Calculated properties

Within transition-state theory on r2SCAN+rVV10, the reaction O-Sn(NMe2)2(OH)* + H2O → O-Sn(NMe2)(OH)2* + HNMe2 (co-reactant's ligand exchange; following O-H* + Sn(NMe2)4 → O-Sn(NMe2)3* + HNMe2 and then O-Sn(NMe2)3* + H2O → O-Sn(NMe2)2(OH)* + HNMe2; the grafted Sn is bonded to one O of the surface) on α-cristobalite SiO2(101) with a single-silanol density of 4.9 nm⁻² (1.63 nm² cell) (remark: this method missed its lab check on barriers; the products lie above the transition state) is found to have a decadic logarithm of the rate of passage over the barrier (s⁻¹ per empty site) starting from gas at 1 Torr and 400 °C of 4.4, a log10(k/s⁻¹) from the adsorbed state at 100 °C of 9.4, a log10(k/s⁻¹) from the adsorbed state at 200 °C of 9.9, a log10(k/s⁻¹) from the adsorbed state at 300 °C of 10.2 and a log10(k/s⁻¹) from the adsorbed state at 400 °C of 10.5. Within r2SCAN+rVV10, a Pca2_1 HfO2 (011) slab in vacuum (12 cation layers) (polar axis c, with 1 × (OH⁻ added on the positive face and H⁺ added on the negative face) per 37 Å² cell) (remark: not checked against measurements; the bare film is only metastable) is found to have a reaction energy relative to the bare film per pair of charges added to the surfaces, with uptake of H2O (negative if favorable) of -3.894 eV. A N–vacancy defect pair (N_O–Vac_O) in rutile GeO2 in P42/mnm (charge +4, C1 but nearly Cs symmetry, local vibrational mode: the highest of 2, mainly a stretch of O-N) was studied in r²SCAN, where its fraction of the mode's kinetic energy localized on the defect's N atom equals 0.52, its fraction of the mode's kinetic energy on one O atom 1.31 Å from the defect N atom equals 0.48 and its angle between the c axis and the displacement of the defect N atom equals 71 deg. Within DD-PBE0 on HSE06 geometries, a Si–O defect pair (Si_Hf–O_i) in ordered Hf0.5Zr0.5O2 in Pc (polar orthorhombic phase, Hf and Zr in alternate (001) planes, charge -1, spin 1/2, about C1 symmetry) (remark: this charge is never the stable one) is found to have a sum of Hf atomic spin populations of 0.00 electrons, a sum of O atomic spin populations of 1.03 electrons, a sum of Si atomic spin populations of 0.00 electrons and a sum of Zr atomic spin populations of -0.03 electrons. Hf0.5Zr0.5O2 (polar orthorhombic Pca2₁) doped with Sr on 3.12% of the cation sublattice and charge-balanced by vacancies on 1.56% of O sites ((111) film at -1% biaxial strain, one quasi-random Zr16Hf15SrO63 cell, uniform polarization reversal with the polar and spacer layers swapping roles) was studied in r²SCAN (remark: the same calculation in r2SCAN+rVV10 missed its lab check; real films switch at far lower fields), where its homogeneous-switching coercive field from the path's steepest slope, forward equals 10.3 MV/cm and its homogeneous-switching coercive field from the path's steepest slope, backward equals 8.3 MV/cm. A C–P defect pair (C_P–P_In) in zinc-blende InP (charge 0, spin 1/2, about Cs symmetry, nucleus: P with 4 In at 2.56 to 2.57 Å, 4.33 Å from the atom with the most spin) was studied in HSE06 (remark: the isotropic part lacks core polarization), where its eigenvalue of A(³¹P) closest to zero equals 79.6 MHz, its ³¹P principal hyperfine coupling constant (intermediate in magnitude) equals 81.2 MHz and its strongest principal phosphorus-31 hyperfine coupling equals 105 MHz. A Re atom occupying a Cd lattice site (Re_Cd) in wurtzite CdSe was studied in r2SCAN+rVV10, where its Bader charge of the Re atom in charge state +3 equals 1.07 e, its Bader charge of the Re atom in charge state +1 equals 0.84 e and its Bader charge of the Re atom in charge state 0 equals 0.76 e. Within rev-vdW-DF2, an ordered monolayer of the thiol C11H25NS (R-SH → RS* + ½ H2, R = 11-aminoundecyl) on bare (0001)-oriented cobalt surface (5.44 molecules per nm², 2 per cell) (remark: this kind of calculation missed its lab check; such tilts were far too large) is found to have an average inclination of the tails to the substrate normal of 21.5 deg. Within harmonic transition-state theory on RPBE//rev-vdW-DF2, the reaction Ni(CH2CHCH2)2* → Ni(CH2CHCH2)(CH2CHCH)* + H* on Al/Ni-terminated NiAl(110) precovered with 6.4 CH3 per nm² (0.94 nm² cell) (remark: the barrier may be far too high, as the path may not begin at the reactant's lowest pose; may be too fast, as any rise to the separated fragments isn't counted) is found to have a log10 of the reactive sticking coefficient at 300 °C, neglecting site blocking by the layer of -28.4. Within ωB97M-V/SMD//B3LYP-D4, the second activated complex formed when an aqueous HF2⁻ ion cleaves the germanium–oxygen bond of the GeO2 model compound Ge(OH)3-OGe(OH)3 (2 further explicit waters, etchant at 1 mol/L, associative path; at this point: Ge-O breaks and H transfer) is found to have a WBI of the Ge–O bond to the leaving group of 0.40, an IAO charge on the central Ge atom of 1.76 e and an IAO atomic charge on the departing O atom of -0.88 e. CH3* on Ru(10-15) with C5H5 preadsorbed at 1.8 nm⁻² (1.69 nm² cell) was studied in r2SCAN+rVV10//rev-vdW-DF2 (remark: the same calculation in rev-vdW-DF2 missed its lab check on clean surfaces), where its adsorption energy E_ads (negative = bound) equals -2.62 eV. Within RPBE//rev-vdW-DF2, the bond-breaking step SiFN(CH3)2* → N(CH3)2* + SiF* on C54-TiSi2(131) (a < b < c) terminated in Si/Ti is found to have an energy barrier for the surface reaction from the adsorbed initial state of 0.32 eV. Within optB88-vdW on rev-vdW-DF2 geometries, an ordered monolayer of the aminosilane C14H16F17NSi (O-H* + R-SiMe2(NMe2) → O-SiMe2R* + HNMe2, R = 1H,1H,2H,2H-perfluorodecyl) on Si(111), with one OH on each top Si atom (2.23 molecules per nm², 2 per cell) (remark: this kind of calculation missed its lab check; such changes were mostly too negative) is found to have a work function shift ΔΦ on coating (vacuum-level step, excluding band bending) of 0.49 eV. An Al–Y defect pair (Al_Si–Y_Hf) in hafnon (HfSiO4) (charge -1, spin 1/2, about Cs symmetry, nucleus: O with 1 Al at 1.79 Å, 1 Hf at 2.26 Å and 1 Y at 2.28 Å, with the most spin) was studied in r2SCAN on HSE06 geometries (remark: in a test radical the isotropic part was over 25% off the all-electron value), where its ¹⁷O hyperfine coupling (A_xx + A_yy + A_zz)/3 equals -84.5 MHz and its anisotropic ¹⁷O hyperfine coupling constant b (A∥ = a + 2b) equals -111 MHz. vacant O site near the junction of GeO2 with the (001) surface of Ge (0.4 Å into the amorphous GeO2 from interface 1) was studied in HISS (remark: one site in one model; shallow levels aren't counted), where its stable charge state throughout the Ge band gap equals 0.00 e. A Ga atom (with a share of the trapped electrons; neighbours O at 1.91, 1.92 and 1.94 Å; nearest metal In at 2.69 Å; 1.72 Å from the defect) at an O vacancy holding one H (charge -1; as H on metal; the missing O was bonded to 3 In and 1 Ga; nearest metals In at 1.6 Å, Ga at 1.7 Å, In at 2.4 Å, In at 2.4 Å and Ga at 3.6 Å) in amorphous indium gallium oxide with an atomic In:Ga ratio of 1:1 was studied in LAK ΔSCF on r2SCAN geometries (remark: not checked against measurements; a learned potential made the glass; metals trap two of the electrons, and in HSE06 such forms are almost never as stable as charge +1; without the cell's charged background, about 0.2 eV higher per unit of positive charge), where its gallium 2p core-level binding energy minus its mean value in the film without defects equals 0.16 eV. the gas-phase protolysis SiH(N(CH3)2)(NH2)2 + NH3 → Si(N(CH3)2)(NH2)3 + H2 was studied in ωB97X-D3(BJ), where its length of the newly formed Si–N bond in the first product equals 1.72 Å, its Mayer bond order of the new Si-N bond in the first product equals 1.22, its Hirshfeld charge of Si in the first product equals 0.47 e, its newly formed H–H bond length in the second product equals 0.76 Å and its bond order (Mayer) of the H-H bond created in the second product equals 1.00. A B–Mg defect pair (B_Si–Mg_Si) in 4H-SiC (4H polytype, charge 0, spin 3/2, on the quasi-cubic site of Si and the quasi-cubic site of Si, about C1 symmetry, nucleus: Si with 4 C at 1.85 to 1.88 Å, 5.08 Å from the atom with the most spin) was studied in HSE06 (remark: the ground state is unsure), where its Voronoi atomic spin population ρ equals 0.001 electrons, its PAW-sphere s spin population of the atom equals -0.003 electrons, its site-projected net spin of p character (PAW sphere) equals -0.005 electrons and its atomic d spin population ρ_d (PAW sphere) equals 0.009 electrons. The removal of one surface atom as H2O(g) on initially bare WO3(001) (monoclinic phase) + 2.8 HCl/nm² adsorbed (1.08 nm² cell) was studied in RPBE//r2SCAN+rVV10 (remark: not checked against measurements; an upper bound), where its removal energy of the most easily removed site found, with surface species providing any ligands equals 0.38 eV. the gas-phase ligand exchange GeH4 + BCl3 → GeH3Cl + BHCl2 was studied in PBE0-D3(BJ)//ωB97X-D3(BJ) (remark: not checked against measurements), where its enthalpy of activation at 298 K (singlet pathway, from separated reactants) equals 93.5 kJ mol⁻¹. Within r2SCAN+rVV10, the etch step (*Ge)3GeH + CF3(g) → (*Ge)3Ge• + CHF3(g) (CF3• taking H) on slab of Ge(111) whose top-layer atoms are each capped with one H (1.25 nm² cell) (remark: its k-points omit Γ, so the gap may be too wide) is found to have a calculated E_gap (thin slab, incl. surface states, before reaction) of 1.49 eV and a calculated electronic gap of the thin product slab (surface states included, no gas-phase products present) of 0.57 eV. grain-boundary diffusion of Ti along the Σ11 (113)[1-10] symmetric tilt boundary of fcc Ir was studied in PBEsol (remark: the same calculation in r2SCAN missed its lab check), where its segregation energy relative to the most stable site in bulk Ir (negative = favourable) equals 0.00 eV. Within LAK on r2SCAN geometries, an O atom (neighbours Ga at 1.89 Å (which has 3 O), Ga at 1.90 Å (4 O), Zn at 1.95 Å (4 O); 3.06 Å from the defect) at an O vacancy with one H 3.2 Å away (charge 0; as H on metal; the missing O was bonded to 2 Ga and 1 Zn; the metals nearest to the vacant site are Ga at 1.6 Å, Zn at 1.7 Å, Zn at 2.6 Å, Ga at 3.1 Å and Ga at 3.2 Å) in amorphous gallium zinc oxide with an atomic Ga:Zn ratio of 1:1 (remark: not checked against measurements; a learned potential made the glass; this form is never the stable one in HSE06) is found to have an A_iso(¹⁷O) of -40.6 MHz, a smallest-magnitude principal component of the oxygen-17 hyperfine interaction of -30.5 MHz, a ¹⁷O hyperfine coupling A_yy (intermediate-magnitude principal value) of -30.7 MHz and a ¹⁷O HFC tensor principal value of greatest magnitude of -60.6 MHz. Within rev-vdW-DF2, AlH(hfac) adsorbed on Cu(111) (hfac: hexafluoroacetylacetonate) is found to have a shortest Al–Cu bond length between adsorbate and surface of 2.43 Å, a shortest H–Cu bond length between adsorbate and surface of 1.69 Å, an Al-H bond length of the adsorbed species of 1.73 Å, an Al-O bond length of the adsorbed species of 1.83 Å, an O-C bond length of the adsorbed species of 1.29 Å and a longest carbon-carbon bond length in the adsorbate of 1.53 Å. An O atom (bonded to 1 In, 2 Ga and 1 Zn; 3.53 Å from the defect) at an O vacancy (charge 0; the missing O was bonded to 1 In, 1 Ga and 2 Zn; nearest metals Zn at 1.6 Å, Zn at 1.6 Å, In at 2.0 Å, Ga at 2.3 Å and Zn at 3.3 Å) in amorphous 2:1:3 indium-gallium-zinc oxide was studied in r²SCAN (remark: such values missed their lab check; a learned potential made the glass; the sign means little, as η is near 1), where its electric quadrupole coupling constant C_Q of the O-17 nucleus equals 2.16 MHz and its electric field gradient asymmetry parameter equals 1. aqueous-phase Si–Sb bond cleavage of Si(OH)3–SbH2 by the HF2⁻ anion (cluster model of Si doped with Sb) (3 further explicit waters, etchant at 1 mol/L, associative path) was studied in PBE0-D3(BJ)/SMD//B3LYP-D4 (remark: this method missed its lab check), where its effective activation Gibbs energy at 25 °C (maximum rise above the lowest preceding minimum, reactants included) equals 57.3 kJ mol⁻¹ and its log10 of the Eyring rate constant per bond (s⁻¹) at 25 °C and 1 M etchant equals 2.7. Within PBE0-D3(BJ)/SMD//B3LYP-D4, the aqueous-phase reaction Si(OH)3-Si(SiH3)2GeH3 + F⁻ (Si–Si cleavage, SiGe cluster model) (3 further explicit waters, etchant at 1 mol/L, associative path) (remark: this method missed its lab check) is found to have an effective activation Gibbs energy at 25 °C (maximum rise above the lowest preceding minimum, reactants included) of 43.9 kJ mol⁻¹ and a log10 of the Eyring rate constant per bond (s⁻¹) at 25 °C and 1 M etchant of 5.1. A Cl atom (bonded to 3 W of the surface; one of 2 alike) of the adsorbed product of the step WCl4* → WCl3* + Cl* (earlier: WCl5 dissociates at its bond to Cl) on bare (110)-oriented tungsten surface (coverage 0.88 per nm²) was studied in r2SCAN ΔSCF on r2SCAN+rVV10 geometries (remark: its lab check passed, but had no case like this; the product may have lower forms), where its binding energy of the Cl 2p3/2 photoemission line (zero at the Fermi level, calibrated using one measured line) equals 199.59 eV. Within harmonic transition-state theory on optB88-vdW//rev-vdW-DF2, Ta(CH3OH)(CH3O)4(NH2)* decomposition to Ta(CH3O)4(NH2)* and CH3OH* over the N-terminated (10-11) facet of epsilon-TaN (remark: the same calculation in rev-vdW-DF2 missed its lab check on barriers) is found to have a log₁₀ of the forward rate constant k_f (s⁻¹) at 200 °C of 9.2, a log₁₀ of the forward rate constant k_f (s⁻¹) at 300 °C of 9.7 and a log₁₀ of the forward rate constant k_f (s⁻¹) at 400 °C of 10.0. The nearest metal to an H on metal at an O vacancy holding two H (charge +2) in amorphous 4:1:1 indium-gallium-zinc oxide was studied in HSE06 on r2SCAN geometries (remark: such values missed their lab check, which had only other elements; a learned potential made the glass; some sites aren't minima in HSE06; some sites include a lasting rearrangement of the glass), where its mean absolute nuclear quadrupole coupling constant C_Q of indium-115 across 6 sites where that atom is indium equals 189 MHz, its lowest absolute value of C_Q(¹¹⁵In) across 6 sites occupied by indium equals 110 MHz, its unsigned quadrupolar coupling C_Q of the ¹¹⁵In nucleus, greatest value among 6 sites where the species is In equals 299 MHz, its 1σ width of the distribution of indium-115 quadrupolar coupling (C_Q) magnitudes over 6 In sites equals 91 MHz, its average of abs(C_Q) for indium-115 over the 3 sites where it is bound to 4 O and 1 H equals 264 MHz and its average of abs(C_Q) for indium-115 over the 3 sites where it is bound to 5 O and 1 H equals 113 MHz. Within binary-encounter-Bethe (BEB) theory on G0W0 levels//ωB97X-D3(BJ), gaseous InMeF(dmp) (name: (3-dimethylaminopropyl)fluoro(methyl)indium) (remark: not checked against measurements) is found to have an electron-impact total ionization cross section (TICS) at 70 eV of 25.3 Å², an electron-impact total ionization cross section (TICS) at 100 eV of 25.0 Å², an electron-impact total ionization cross section (TICS) at 200 eV of 20.4 Å², an electron-impact total ionization cross section (TICS) at 500 eV of 12.3 Å² and an electron-impact total ionization cross section (TICS) at 1000 eV of 7.56 Å². H_i near the HfO2/InP(001) interface with In termination (1.3 Å into the InP from interface 2, the lower cation-terminated (001) face of InP against HfO2, bonded to 1 O at charge +1, bonded to 1 Hf + 1 In at charge -1, Fermi level at the VBM of InP, against H2 molecules) was studied in r²SCAN (remark: one site in one model; its depth differs with its charge; not checked against measurements), where its formation energy for a defect charge of +1 equals -1.21 eV and its formation energy for a defect charge of -1 equals 2.12 eV.